First-principles data

At the HSE06 level, a Sn substitutional on Hf paired with the Li interstitial (Sn_{Hf}–Li_{i}) in baddeleyite-type hafnium(IV) oxide (charge 0, spin 1/2, about C1 symmetry, nucleus: O with 2 Hf at 2.03 to 2.12 Å, 1 Sn at 2.18 Å and 1 Li at 2.21 Å, 2.18 Å from the atom with the most spin) (remark: this charge is never the stable one) shows a smallest-magnitude principal value of the ¹⁷O hyperfine tensor of -79.1 MHz, a principal component of A(¹⁷O) with the second-largest magnitude of -79.6 MHz, a ¹⁷O HFC principal value Aii (greatest in magnitude) of -114 MHz and an A_iso^core(¹⁷O) of 8.30 MHz.
According to HSE06, Ga on Al's site next to Hf on Al's site in α-Al2O3 in R-3c (charge 0, spin 1/2, about C3 symmetry, nucleus: O with 3 Al at 1.85 to 2.00 Å and 1 Ga at 1.87 Å, 1.87 Å from the atom with the most spin, mean of 3 alike) (remark: this charge is never the stable one) has a smallest-magnitude principal value of the ¹⁷O hyperfine tensor of -30.3 MHz, a principal component of A(¹⁷O) with the second-largest magnitude of -30.5 MHz, a ¹⁷O HFC principal value Aii (greatest in magnitude) of -44.1 MHz and an A_iso^core(¹⁷O) of 2.97 MHz.
According to HSE06, a Hf substitutional on Zr paired with interstitial O (Hf_{Zr}–O_{i}) in m-zirconium(IV) oxide (charge +1, spin 1/2, about C1 symmetry, nucleus: O with 3 Zr at 2.07 to 2.15 Å and 1 O at 2.23 Å, 2.23 Å from the atom with the most spin) (remark: this charge is never the stable one) has a smallest-magnitude principal value of the ¹⁷O hyperfine tensor of -0.06 MHz, a principal component of A(¹⁷O) with the second-largest magnitude of -0.34 MHz, a ¹⁷O HFC principal value Aii (greatest in magnitude) of -90.5 MHz and an A_iso^core(¹⁷O) of 25.8 MHz.